Calculated properties

fragmentation of the adsorbed Ru(TMM)(CO) complex into surface-bound Ru(CO) and TMM species on the ruthenium (10-11) surface, tmm: trimethylenemethane; rev-vdW-DF2 (remark: this method puts whole depositions too far uphill); reaction energy at infinite separation of the adsorbed species -0.12 eV
decomposition step of surface-bound cyclic C(CH2CH3)CH2CH2CH2CH to cyclic C(CH2CH3)CH2CH2CHCH plus adsorbed H on Ir(111); rev-vdW-DF2 (remark: not checked against measurements); reaction energy at infinite separation of the adsorbed species -0.33 eV
surface step RhI* -> Rh* + I* on MnP-type RhSi (011), Si-terminated, in the b < a < c axis setting; rev-vdW-DF2 (remark: this method puts whole depositions too far uphill); reaction energy at infinite separation of the adsorbed species 0.58 eV
clean (110) surface of molybdenum, reaction Mo(NtBu)2(NMe2)2 → Mo(NtBu)2(NMe2)* + NMe2* (Mo(NtBu)2(NMe2)2 = bis(tert-butylimido)bis(dimethylamido)molybdenum) at a full inhibitor layer of ethanol (bound by EtOH → C2H5O* + ½ H2; 5.9 per nm²), simulation cell cross-section 1.54 nm²; rev-vdW-DF2//r²SCAN+rVV10 (remark: not checked against measurements; a product has no bond to the surface, and might desorb; the inhibitors move aside, over an unknown barrier); reaction energy from the separated reactants to the adsorbed products 1.03 eV
decomposition of surface-bound BH3 to surface-bound BH2 and H on Rh(111) with 4.0 coadsorbed Cl atoms per nm², cell cross-section 1.01 nm^2; rev-vdW-DF2 (remark: not checked against measurements); reaction energy at infinite separation of the adsorbed species -0.02 eV
CH3* → CH2* + H* on C49 TiSi2(021) (Si-terminated, a < c < b setting); RPBE//rev-vdW-DF2 (remark: not checked against measurements); reaction energy at infinite separation of the adsorbed species 0.51 eV
reaction cyclo[CH(SiH3)CHCHCHCH]* → cyclo[CH(SiH2)CHCHCHCH]* + H* on Si-terminated NiSi2(111); optB88-vdW//rev-vdW-DF2 (remark: not checked against measurements); reaction energy at infinite separation of the adsorbed species -0.48 eV
the reaction Ni(CO)* → Ni* + CO* on Ni(111); RPBE//rev-vdW-DF2 (remark: this method puts whole depositions too far uphill); reaction energy at infinite separation of the adsorbed species -0.14 eV
clean Si(001)-(2×1) with its surface layer replaced by Ge, reaction Sn (second layer) + Ge (top layer) → Sn (top layer) + Ge (second layer) (direct exchange between the top two layers; the two bonded atoms swap places directly, with no adatom or vacancy to help), periodic surface cell, 2.36 nm²; RPBE//r²SCAN+rVV10 (remark: not checked against measurements; a bare dimer is flat rather than buckled in some state); reaction energy -0.26 eV; reaction energy to the product, at the best site found -0.38 eV
the reaction TiBr4* + Al* → TiBr3* + AlBr* on Al-terminated Al3Ti(110); rev-vdW-DF2 (remark: this method puts whole depositions too far uphill; the program warned about an electronic state); reaction energy at infinite separation of the adsorbed species -0.03 eV
amorphous Al2O3 with 7.2 OH per 100 Å² of surface, reaction [C6H6N]* + Mo(C6H6)2 → [C6H6N]Mo(C6H6)* + C6H6 at a full inhibitor layer of aniline (bound by aniline + OH* → C6H6N* + H2O; 4.5 per nm²), simulation cell cross-section 1.11 nm²; optB88-vdW//r²SCAN+rVV10 (remark: not checked against measurements; a structure isn't fully relaxed; one patch of a glass that a learned potential made; the slab has a lower form); reaction energy from the separated reactants to the adsorbed products 1.77 eV; ΔE_rxn (separated reactants → separated products) 2.12 eV
low-cristobalite SiO2(101) with 4.9 single silanol groups per square nanometre, reaction O-Hf(NEtMe)3* + OH → O-Hf(NEtMe)2(OH)* + NEtMe (ligand's substitution by a radical; following O-H* + Hf(NEtMe)4 → O-Hf(NEtMe)3* + HNEtMe; the grafted Hf is bonded to one O and one OH of the surface), periodic surface cell, 1.63 nm²; r²SCAN+rVV10 (remark: not checked against measurements); ΔE_rxn from the separated reactants to the separated products -1.75 eV
NiSi(111), Ni/Si-terminated: cyclo[CH2CH2CH2CH2CH]* → cyclo[CH2CH2CH2CHCH]* + H*; optB88-vdW//rev-vdW-DF2 (remark: not checked against measurements); reaction energy at infinite separation of the adsorbed species -0.23 eV
the reaction CH3CNCH3* → CH3CNCH2* + H* on Al/Ir-terminated IrAl(110); rev-vdW-DF2 (remark: not checked against measurements); reaction energy at infinite separation of the adsorbed species 0.45 eV
otherwise bare Si0.5Ge0.5(001)-2×1 surface, biaxially strained by −2.0% to match the in-plane lattice of Si, reaction SiCl3* → SiCl2* + Cl* (decomposition of an adsorbed fragment; the group's Cl moves to a surface Si atom that is two bonds from its site, and its Si atom bonds to a surface Ge atom that is two bonds from its site) at the two atoms of one dimer (Si-SiCl3 and Si-Cl), periodic surface cell, 2.36 nm²; r²SCAN+rVV10 (remark: not checked against measurements; a state with two lone dangling bonds may have a lower, spin-polarized form; one random arrangement of the alloy; the reference surface relaxed to a lower form); reaction energy -0.16 eV
Mo native oxide, modeled as a-MoO3 with 4.1 OH/nm², reaction Si(nPr)(OMe)3 → Si(nPr)(OMe)2* + OMe* (Si(nPr)(OMe)3 = trimethoxy(propyl)silane), simulation cell cross-section 1.46 nm²; optB88-vdW//r²SCAN+rVV10 (remark: not checked against measurements; one patch of a glass that a learned potential made); reaction energy from the separated reactants to the adsorbed products -1.52 eV